LuIrSe3 (R-3) | r2SCAN | density: 8.88 g/cm³ | cohesive energy: 4.88 eV/atom
orthorhombic SrBCCl (#64) | r2SCAN | net moment: 0.00 μB per atom
orthorhombic TcCoNi (#62) | PBEsol | net moment: 0.00 μB per atom
orthorhombic Ca$_2$CoNiSi$_6$ (#38) | r2SCAN | volume: 15.8 Å³ per atom
tetragonal Mg$_2$SiS$_4$ (#121) | PBE | theoretical band gap: 3.53 eV
monoclinic CuFeGe$_2$N$_4$ (#7) | HSE06 | volume: 11.3 Å³ per atom
triclinic Cr$_3$O$_5$ (#2) | r2SCAN+U | energy of formation: -2.20 eV per atom
trigonal PmIr$_2$P$_2$ (#152) | r2SCAN | energy of formation: -1.09 eV per atom